Calculated properties

Within r²SCAN, AgSeO4 (No. 15) (at T = 300 K) is found to have a median speed of heat-carrying phonons along the highest-κ direction of 1.9 km s⁻¹ and a median phonon lifetime (heat-carrying modes, κ_max direction) of 9.3 ps.
La3AuGeS7 (No. 173) was studied in r²SCAN, where its optical dielectric constant equals 6.98, its ionic dielectric constant equals 8.59, its index of refraction (n) equals 2.64, its Δn equals 0.019, its sub-bandgap reflectance equals 0.203 and its electronic polarizability αe equals 44.6 Å³ per formula unit.
Within r²SCAN, SrSnGeO5 (No. 15) is found to have a vib. free energy (50 K) of 67 meV atom⁻¹, a vib. free energy (100 K) of 66 meV atom⁻¹, a vib. free energy (200 K) of 56 meV atom⁻¹, a vib. free energy (298 K) of 38 meV atom⁻¹, a vib. free energy (600 K) of -50 meV atom⁻¹ and a vib. free energy (1000 K) of -223 meV atom⁻¹.
The Ga 2p3/2 core level of zinc-blende GaAs (F-43m) was studied in HSE, where its core-level binding energy referenced to the VBM equals 1113.72 eV.
Within r²SCAN, Cu2In2SiS6 (Cc) is found to have a specific heat at constant volume at 298 K of 0.424 J g⁻¹ K⁻¹.
CeHf7O16 (No. 1) was studied in HSE, where its optical dielectric constant equals 4.59, its index of refraction (n) equals 2.14, its Δn equals 0.045, its sub-bandgap reflectance equals 0.132 and its electronic polarizability αe equals 35.8 Å³ per formula unit.
V3S4 (No. 176) (at T = 300 K) was studied in r²SCAN, where its frequency below which phonons contribute 50% of κL in 100 nm grains equals 82 1/cm and its frequency below which phonons contribute 90% of κL in 100 nm grains equals 136 1/cm.
Within r²SCAN, LaHfNbO6 (No. 163) (at T = 300 K) is found to have a median MFP of heat-carrying phonons of 14 nm, a thermal-conductivity-weighted median phonon group velocity of 2.4 km s⁻¹ and a median relaxation time τ of the heat carriers of 5.5 ps.